DFT results

ScHf2Os3Si3 (Amm2) / r2SCAN+rVV10 / crystal density: 12.65 g/cm³ / signed distance to the hull of all other phases (positive above): 7 meV/atom / E_coh per atom: 7.32 eV per atom / N(E_F): 0.24 per eV per atom
barium tungsten oxide (Ba3W2O9) (No. 8), without spin polarization / r2SCAN / crystal density: 7.68 g/cm³ / E_coh per atom: 6.32 eV per atom
AuSbTe (C2/m) / r2SCAN+D4 / crystal density: 9.51 g/cm³ / signed distance to the hull of all other phases (positive above): 26 meV/atom / N(E_F): 0.30 per eV per atom
barium silver antimonide (BaAg4Sb2) (No. 65) / PBEsol / crystal density: 8.11 g/cm³ / N(E_F): 0.36 per eV per atom
yttrium zirconium germanide (YZrGe) (No. 139) / r2SCAN / crystal density: 6.09 g/cm³ / E_coh per atom: 5.35 eV per atom / N(E_F): 0.868 per eV per atom
strontium platinum boride (SrPt3B2) (No. 191) / r2SCAN / crystal density: 13.22 g/cm³ / N(E_F): 0.28 per eV per atom
BaSi2B2O8 (P321) / r2SCAN / crystal density: 3.61 g/cm³ / signed distance to the hull of all other phases (positive above): 10 meV/atom / E_coh per atom: 6.56 eV per atom
lanthanum ytterbium antimonide (La2Yb2Sb3) (No. 199) / r2SCAN / crystal density: 7.52 g/cm³ / signed distance to the hull of all other phases (positive above): 45 meV/atom / E_coh per atom: 4.06 eV per atom / N(E_F): 0.82 per eV per atom